We ran rev-vdW-DF2 on cyclo[CCH2CH2CHCHCH2CH2CH] adsorbed on Ir(211) precovered with 3.7 O per nm² (1.09 nm² cell) and found that its d_min(C–Ir), adsorbate C to surface Ir is 2.06 Å and its longest C-C bond length in the adsorbate is 1.54 Å.